Simulation summary

Task: estimate the r2SCAN+rVV10 result for the band of the antisymmetric deformation of CH3 bonded to N (mixed with the umbrella of CH3 bonded to N; 17 modes per cell) at the reacting site after the step Hf(NMe2)4 → Hf(NMe2)3* + NMe2* on bare GaN(10-10) (1.0 nm² cell) (remark: the product may have lower forms).
Answer: harmonic wavenumber of the lowest mode in the band 1430 cm^-1, maximum harmonic wavenumber among the band's modes 1513 cm^-1, vibrational wavenumber (harmonic, probing field normal to the surface) 1496 cm^-1 and harmonic vibrational wavenumber for polarisation in the surface plane 1468 cm^-1

Q: What does r2SCAN meta-GGA give for a Cd vacancy complexed with substitutional Cl on the Te site in zincblende cadmium telluride (F4̄3m) (charge -1, C3v symmetry, atom: the defect's Cl, with 3 Cd as neighbours)?
A: The largest eigenvalue of the on-site force-constant matrix (all other atoms held fixed) is 2.35 eV/Å², the middle eigenvalue of the on-site force-constant matrix with all other atoms held fixed is 2.33 eV/Å² and the minimum principal value of the onsite force-constant tensor Φii (all other atoms clamped) is 1.12 eV/Å².

Task: estimate the r2SCAN meta-GGA result for substitutional La on the Hf site complexed with substitutional C on the O site in ordered Hf₀.₅Zr₀.₅O₂ (Pc) (ordered phase of the alloy, minimum-energy defect configuration at each q) (remark: not checked against measurements).
Answer: trace of the relaxation volume tensor for q = +1, EF at the VBM 16.9 Å³, relaxation volume at charge +1, Fermi level at the bottom of the conduction band 19.0 Å³, dΔE_f/dε for (001) in-plane biaxial strain (positive in tension), q = +1, εF = 0 at the VBM -418 meV/% and strain sensitivity of the charged-state formation energy at the VBM, q = +1, uniaxial tensile stress along [100], signed per unit tensile strain -249 meV/%

Q: What does r2SCAN+rVV10 give for an isolated slab with 6 metal-atom layers built from bulk ferroelectric Pca21 ZrO₂ in the (001) orientation (polar c axis, 2 NH₃ adsorbed on each surface per 27 Å² cell, surfaces labeled by the as-cut polarization) (remark: not checked against measurements; the film left that phase as it relaxed, and what it became depends on the search; sensitive to the arrangement of H)?
A: The vacuum level of the positively polarized surface relative to the negatively polarized surface is 0.00 eV.

Q: What does ωB97M-V/SMD//B3LYP-D4 give for TS2 (aqueous Ge–O cleavage by OH⁻, Ge(OH)₃-OGe(OH)₃ cluster model of GeO₂) (2 further explicit waters, etchant at 1 mol/L, associative path; at this point: Ge-O breaks)?
A: The Wiberg bond index of the Ge–O bond to the leaving group is 0.17, the IAO-derived charge of the germanium center is 1.73 e and the q_IAO(leaving O) is -1.01 e.

Q: What does HSE06 on r2SCAN geometries give for an O atom (bonded to 2 In, 1 Ga and 1 Zn; 3.28 Å from the defect) at an O vacancy holding one H (charge +1; as H on metal; the missing O was bonded to 2 In and 2 Ga; nearest metals Ga at 1.8 Å, Ga at 2.1 Å, In at 2.5 Å, In at 2.6 Å and In at 3.6 Å) in amorphous mixed oxide of indium, gallium and zinc in the atomic proportions 3:2:1 (remark: such values missed their lab check; a learned potential made the glass; the sign means little, as η is near 1)?
A: The C_Q(¹⁷O) is -2.45 MHz.

Q: What does r2SCAN meta-GGA give for a neutral Ti vacancy in Ti₃SiC₂ (titanium silicon carbide) (P6₃/mmc) (the lowest of the inequivalent Ti sites, reconstructed, with one Si atom moved from its own site to a site of Ti, removed Ti referred to the pure element) (remark: not checked against measurements)?
A: The energy of formation is 4.92 eV.

Q: What does harmonic transition-state theory on optB88-vdW//rev-vdW-DF2 give for dissociation of Zn(Me-amd)(C₂H₅)* into Zn(C₂H₅)* and Me-amd* on Co(0001) (Me-amd: N,N'-dimethylacetamidinate) (remark: the same calculation in rev-vdW-DF2 missed its lab check on barriers; no saddle, as the path falls straight to the products; a reactant or product has no intact minimum)?
A: The log₁₀(k_−1/s⁻¹), reverse step, per site with θ = 1 for each reacting adsorbate, T = 300 °C is 6.9.

Task: estimate the r2SCAN meta-GGA result for an O atom (bonded to 3 Ga; 2.56 Å from the defect) at an O vacancy holding one H (charge -1; as H on metal; the missing O was bonded to 1 In and 2 Ga; nearest metals Ga at 1.6 Å, Ga at 2.0 Å, In at 2.2 Å, Ga at 3.3 Å and Ga at 3.3 Å) in amorphous indium gallium oxide with an atomic In:Ga ratio of 1:5 (remark: not checked against measurements; a learned potential made the glass; metals trap two of the electrons, and in HSE06 such forms are almost never as stable as charge +1; without the cell's charged background, about 0.2 eV higher per unit of positive charge; with the core hole its sign may differ).
Answer: initial-state O 1s core-level binding energy shift relative to the O average in the defect-free film -0.16 eV and O 1s binding energy shift without final-state effects, relative to the same atom in the absence of the defect -0.13 eV

Task: estimate the rev-vdW-DF2 result for the band of the Ge-H stretch of GeH bonded to three Ge (4 modes per cell) at the reacting site before the step S-H* + HfCl4 → S-HfCl3* + HCl on SH/H-terminated Ge(100)-(2×1) (one of each per dimer, all SH on the same side of the dimer row) (1.3 nm² surface cell).
Answer: intensity-weighted average harmonic wavenumber 1977 cm^-1

Task: estimate the rev-vdW-DF2//r2SCAN+rVV10 result for the etch step (*Si)2(*SiH)SiF + HF(g) + H2O(g) → (*Si)(*SiH)SiF2 + *SiH + H2O(g) (HF breaking the Si-Si back bond, with H2O as the proton's relay; doped with P; P in place of a subsurface Si, two bonds from the site) on H-terminated Si(100)-(2×1) (one H per dimer atom) (cell area 1.18 nm²) (remark: not checked against measurements; a better way to the gas may need less; for very heavy doping, and the dopant's effect is uncertain by about 0.1 eV).
Answer: desorption energy of the gas-phase product 0.37 eV

Q: What does binary-encounter-Bethe (BEB) theory on G0W0 levels//ωB97X-D3(BJ) give for gaseous SnH(OMe)3 (name: hydridotrimethoxotin) (remark: not checked against measurements)?
A: The total EI cross section (100 eV) is 18.1 Å², the total EI cross section (200 eV) is 14.7 Å², the total EI cross section (500 eV) is 8.79 Å² and the total EI cross section (1000 eV) is 5.36 Å².